DFT results

According to DFT-r2SCAN, MoAl12 (Im-3) (r2SCAN structure) has a ballistic conductance per unit area across the (001) plane of 0.334 ×10¹⁵ S/m², a ballistic conductance per unit area across the (110) plane of 0.349 ×10¹⁵ S/m² and a ballistic conductance per unit area across the (111) plane of 0.345 ×10¹⁵ S/m².
According to DFT-HSE06, cubic Cd3 In1 (Pm3̄m, no. 221) (geometry optimized at the r²SCAN level) (remark: the lattice has imaginary phonons at 295 K in one or more functionals) has a ballistic conductance per unit area across the (001) plane of 0.895 ×10¹⁵ S/m², a ballistic conductance per unit area across the (110) plane of 0.892 ×10¹⁵ S/m² and a ballistic conductance per unit area across the (111) plane of 0.878 ×10¹⁵ S/m².
At the LAK level, tetragonal Au2 Y3 (P4/mbm, no. 127) (geometry optimized at the r²SCAN level) shows a ballistic conductance per unit area across the (001) plane of 0.327 ×10¹⁵ S/m², a ballistic conductance per unit area across the (100) plane of 0.293 ×10¹⁵ S/m², a ballistic conductance per unit area across the (110) plane of 0.280 ×10¹⁵ S/m², a ballistic conductance per unit area across the (101) plane of 0.328 ×10¹⁵ S/m² and a ballistic conductance per unit area across the (111) plane of 0.324 ×10¹⁵ S/m².
At the DFT-r2SCAN level, orthorhombic Au3 Ga2 Rb1 (Pnma, no. 62) (r²SCAN geometry, b < c < a setting) shows a ballistic conductance per unit area across the (001) plane of 0.168 ×10¹⁵ S/m², a ballistic conductance per unit area across the (100) plane of 0.215 ×10¹⁵ S/m², a ballistic conductance per unit area across the (010) plane of 0.317 ×10¹⁵ S/m², a ballistic conductance per unit area across the (110) plane of 0.311 ×10¹⁵ S/m², a ballistic conductance per unit area across the (101) plane of 0.180 ×10¹⁵ S/m² and a ballistic conductance per unit area across the (011) plane of 0.268 ×10¹⁵ S/m².
According to DFT-PBEsol, orthorhombic Bi2 Hf1 (Pnnm, no. 58) (after r2SCAN structural relaxation, unit cell with c < a < b) (remark: without dispersion, so weakly bound layers or chains may lie too far apart) has a ballistic conductance per unit area across the (001) plane of 0.125 ×10¹⁵ S/m², a ballistic conductance per unit area across the (100) plane of 0.0838 ×10¹⁵ S/m², a ballistic conductance per unit area across the (010) plane of 0.134 ×10¹⁵ S/m², a ballistic conductance per unit area across the (110) plane of 0.0996 ×10¹⁵ S/m², a ballistic conductance per unit area across the (101) plane of 0.120 ×10¹⁵ S/m² and a ballistic conductance per unit area across the (011) plane of 0.127 ×10¹⁵ S/m².
According to LAK, B2 RhBe (geometry optimized at the r²SCAN level) has a ballistic conductance per unit area across the (001) plane of 1.31 ×10¹⁵ S/m², a ballistic conductance per unit area across the (110) plane of 1.33 ×10¹⁵ S/m² and a ballistic conductance per unit area across the (111) plane of 1.35 ×10¹⁵ S/m².
At the RPBE level, rock-salt ZrN (Fm-3m) (remark: not checked against measurements) shows a ballistic conductance per unit area across the (001) plane of 1.04 ×10¹⁵ S/m², a ballistic conductance per unit area across the (110) plane of 1.12 ×10¹⁵ S/m², a ballistic conductance per unit area across the (111) plane of 1.15 ×10¹⁵ S/m² and an orientation-averaged ballistic conductance per unit area of 1.11 ×10¹⁵ S/m².
According to LAK, hexagonal K1 Sn2 (P6₃/mmc, no. 194) (geometry optimized at the r²SCAN level) has a ballistic conductance per unit area across the (0001) plane of 0.379 ×10¹⁵ S/m², a ballistic conductance per unit area across the (101̄0) plane of 0.428 ×10¹⁵ S/m², a ballistic conductance per unit area across the (112̄0) plane of 0.448 ×10¹⁵ S/m² and a ballistic conductance per unit area across the (101̄1) plane of 0.451 ×10¹⁵ S/m².
At the DFT-r2SCAN level, Hf9Ni11 (I4/m) (r2SCAN structure) shows a ballistic conductance per unit area across the (001) plane of 0.321 ×10¹⁵ S/m², a ballistic conductance per unit area across the (100) plane of 0.328 ×10¹⁵ S/m², a ballistic conductance per unit area across the (110) plane of 0.327 ×10¹⁵ S/m², a ballistic conductance per unit area across the (101) plane of 0.335 ×10¹⁵ S/m² and a ballistic conductance per unit area across the (111) plane of 0.336 ×10¹⁵ S/m².
According to DFT-PBEsol, tetragonal Ba1 Ni2 P4 (I4/mmm, no. 139) (geometry optimized at the r²SCAN level) has a ballistic conductance per unit area across the (001) plane of 0.361 ×10¹⁵ S/m², a ballistic conductance per unit area across the (100) plane of 0.387 ×10¹⁵ S/m², a ballistic conductance per unit area across the (110) plane of 0.427 ×10¹⁵ S/m², a ballistic conductance per unit area across the (101) plane of 0.399 ×10¹⁵ S/m² and a ballistic conductance per unit area across the (111) plane of 0.419 ×10¹⁵ S/m².
According to DFT-HSE06, rhombohedral Al9 Sr5 (R3̄m, no. 166) (geometry optimized at the r²SCAN level) has a ballistic conductance per unit area across the (0001) plane of 0.118 ×10¹⁵ S/m², a ballistic conductance per unit area across the (101̄0) plane of 0.335 ×10¹⁵ S/m², a ballistic conductance per unit area across the (112̄0) plane of 0.341 ×10¹⁵ S/m² and a ballistic conductance per unit area across the (101̄1) plane of 0.333 ×10¹⁵ S/m².
According to r2SCAN+SOC, beta-MoB (Cmcm) (remark: not checked against measurements) has a ballistic conductance per unit area across the (001) plane of 1.22 ×10¹⁵ S/m², a ballistic conductance per unit area across the (100) plane of 0.895 ×10¹⁵ S/m², a ballistic conductance per unit area across the (010) plane of 0.972 ×10¹⁵ S/m², a ballistic conductance per unit area across the (110) plane of 0.915 ×10¹⁵ S/m², a ballistic conductance per unit area across the (101) plane of 1.04 ×10¹⁵ S/m² and a ballistic conductance per unit area across the (011) plane of 1.18 ×10¹⁵ S/m².
According to DFT-r2SCAN, CaHgPb (P63/mmc) (r2SCAN structure) has a ballistic conductance per unit area across the (0001) plane of 0.256 ×10¹⁵ S/m², a ballistic conductance per unit area across the (101̄0) plane of 0.342 ×10¹⁵ S/m², a ballistic conductance per unit area across the (112̄0) plane of 0.350 ×10¹⁵ S/m² and a ballistic conductance per unit area across the (101̄1) plane of 0.359 ×10¹⁵ S/m².
At the LAK level, monoclinic Al8 Mo3 (C2/m, no. 12) (remark: not checked against measurements; it has a gap in HSE06, so may be no metal) shows a ballistic conductance per unit area across the (111) plane of 0.0136 ×10¹⁵ S/m² and an orientation-averaged ballistic conductance per unit area of 0.0153 ×10¹⁵ S/m².
According to DFT-PBEsol, hexagonal Al1 Sb3 Zr5 (P6₃/mcm, no. 193) (geometry optimized at the r²SCAN level) has a ballistic conductance per unit area across the (0001) plane of 0.276 ×10¹⁵ S/m², a ballistic conductance per unit area across the (101̄0) plane of 0.249 ×10¹⁵ S/m², a ballistic conductance per unit area across the (112̄0) plane of 0.248 ×10¹⁵ S/m² and a ballistic conductance per unit area across the (101̄1) plane of 0.271 ×10¹⁵ S/m².
At the DFT-HSE06 level, orthorhombic Cd2 Cs5 Tl11 (Amm2, no. 38) (at the r2SCAN equilibrium geometry, lattice constants ordered a < c < b) shows a ballistic conductance per unit area across the (111) plane of 0.197 ×10¹⁵ S/m².